Simulation summary

Within r2SCAN meta-GGA, ordered Hg₀.₂Cd₀.₈F₂ in R3̄m is found to have a m_e* (DOS) of 0.61 m₀, a conduction-band effective DOS at 300 K of 1.2e+19 per cm³, an energy separation between the two lowest conduction bands of 1.13 eV, an effective mass (holes) of 4.4 m₀, a valence-band density-of-states effective mass of 6.1 m₀ and an effective density of states for holes at T = 300 K of 3.8e+20 per cm³.
Ca2Ni2Al in Immm was studied in r2SCAN meta-GGA, where its incompressibility equals 56 GPa.
Within r2SCAN meta-GGA, Al₄GaY in Immm is found to have a volume per atom of 18.9 Å³ per atom.
Within r2SCAN meta-GGA, Mg₁₄SnY in Amm2 is found to have a formation energy per atom of -0.06 eV atom⁻¹.